Calculations on sulfur substituting for arsenic adjacent to a gallium-on-arsenic antisite (S_As–Ga_As) in zinc-blende GaAs (space group F4̄3m) (charge +1, spin 1, about Cs symmetry, nucleus: S with 4 Ga at 2.44 to 2.50 Å, part of the defect, 4.03 Å from the atom with the most spin) with r2SCAN on HSE06 geometries (remark: the ground state is unsure) yield a ³³S nuclear quadrupole coupling constant of 3.29 MHz and a net unpaired spin inside the atomic Voronoi polyhedron of 0.004 electrons. With HSE06 hybrid DFT, we obtain for a Si dangling orbital (•Si≡Ge2O) in the near-interface region of HfO₂/SiO₂ on (001)-oriented Si₀.₇₅Ge₀.₂₅ strained to the Si lattice (0.4 Å into the Si0.75Ge0.25 from interface 4, the lower (001) face of Si0.75Ge0.25 against SiO2, total charge 0, reaction: Si• + HF → Si-F + H) (remark: one path at one site in one model; the molecule starts bonded to another atom; the released atom ends up bonded, not free; an end point may not be fully relaxed; the path dips below its start; not checked against measurements) an energy of the reaction-path starting point relative to the neutral dangling bond and HF at infinite separation of -0.61 eV. With G0W0@r2SCAN + r2SCAN relaxation energies, we obtain for interstitial Si in BN (space group F-43m) (remark: a lower state may be missing; the guest may have taken a host atom's site; the host's gap may be too narrow; not converged with the cell's size; not checked against measurements) a (+1/0) charge transition level above the VBM of 3.61 eV. With r2SCAN on r2SCAN+rVV10 geometries, we obtain for a surface O atom (bonded to H and Ga, and to Ga of the adsorbate; 0.3 Å below the adsorbate-free surface's top heavy atom) beside the adsorbed product of the step O-GaEt2* + N2O → O-GaEt(OEt)* + N2 (earlier: GaEt3 binds at O-H and loses Et as C2H6) on hydroxylated β-Ga2O3(010), with 5.8 terminal OH and 5.8 bridging OH per nm² (coverage 0.73 per nm²) (remark: the product may have lower forms) an O Bader charge (ground state) of -1.30 e and a Q_Bader of O (final state, incl. core-hole charge) of -0.85 e. With rev-vdW-DF2, we obtain for an adsorbed N atom on Al₃Ti(110) with Al termination (least strongly bound atom of the N adlayer (10.0 nm⁻², 7 per cell), lowest-energy site, other adatoms remaining on the surface) (remark: the layer reconstructs the surface, and other reconstructions may be lower; metastable, as a structure with a displaced host atom lies over 1 eV lower) a N vib. freq. (fixed host, min. of 3 modes) of 374 cm-1, a frequency ν of the second stiffest of the three localized N modes with the host held fixed of 556 cm-1 and a frequency ν of the stiffest of the three localized N modes with the host held fixed of 789 cm-1. Calculations on the band of the O-H stretch of weakly hydrogen-bonded OH bonded to Si (the higher in wavenumber of 2 such; 2 modes per cell) at the reacting site before the step O-H* + SiH2I2 → O-SiH2I* + HI on α-cristobalite SiO₂(101) surface with 4.9 single silanol groups per nm² (1.6 nm² surface cell) with rev-vdW-DF2 (remark: such values missed their lab check in r2SCAN+rVV10) yield an ω_harm (intensity-weighted mean) of 3622 cm-1. With RPBE, we obtain for a substitutional boron impurity adjacent to a substitutional arsenic impurity (B_Ge–As_Ge) in diamond-cubic Ge (at the measured lattice, charge 0, C3v symmetry, local vibrational mode: the highest of 2, 2-fold degenerate) a harmonic wavenumber for a supercell of 64 lattice sites with single-k-point sampling of 558 cm-1. With BEEF-vdW on rev-vdW-DF2 geometries, we obtain for an ordered monolayer of the sulfonic acid C18H38O3S (R-SO3H → RSO3* + H*, R = octadecyl, H* on a surface anion) on clean (101̄0) facet of GaN (surface density 2.43 molecules per nm², 2 in each cell) (remark: not checked against measurements) a reaction energy per molecule relative to the uncoated surface and gas-phase molecules (negative = favorable) of -4.67 eV. Calculations on ruthenium in an interstitial position (Ruᵢ) in orthorhombic magnesium zinc oxide (MgZnO₂) (space group Pmc2₁) (atomically ordered alloy, growth limit most favourable to defect formation, ruthenium chemical potential of 0 eV measured from the element) with r2SCAN with HSE06 band edges (remark: a lower state may be missing; not checked against measurements) yield a charge-state +1 formation energy (E_F at the VB maximum) of 3.18 eV, a charge-state 0 formation energy (E_F at the VB maximum) of 6.26 eV and a charge-state -1 formation energy (E_F at the VB maximum) of 10.64 eV. With B3LYP-D4/C-PCM, we obtain for ClO⁻-mediated Si–H bond oxidation of the Si model cluster Si(SiH₃)F₂–H in water (stepwise oxidation mechanism, 3 additional explicit waters, etchant concentration 1 mol/L) (remark: this method missed its lab check; only the oxidant's O transfer was searched, and its Cl transfer may be much faster) a Gibbs free energy rise ΔG (25 °C, between the two barrier-defining points of ωB97M-V) of 32.6 kJ mol⁻¹. Calculations on Tc on Ga's site in zinc-blende GaP (space group F-43m) (charge -1, spin 1/2, about C3v symmetry, nucleus: Ga with 4 P at 2.34 to 2.37 Å, 3.93 Å from the atom with the most spin, mean of 3 alike) with PBEsol on HSE06 geometries (remark: the isotropic part lacks core polarization) yield an isotropic hf interaction constant a of ⁶⁹Ga of 261 MHz and an axial hyperfine coupling constant b of ⁶⁹Ga (with A∥ = a + 2b) of 5.94 MHz. Calculations on a V_N–H pair near the SiO₂/GaN heterointerface on the polar faces (Ga-face GaN(0001)/SiO₂, interface no. 1, 1.3 Å on the GaN side) with HSE06 hybrid DFT (remark: one site in one model; the passivant doesn't stay bonded at the defect; its depth differs with its charge) yield a total spin magnetization in charge state +4 of 0.00 μ_B, a nearest-neighbor distance of the H atom, to O, charge state +4 of 0.970 Å and an IAO atomic charge of H for the defect in charge state +4 of 0.44 e.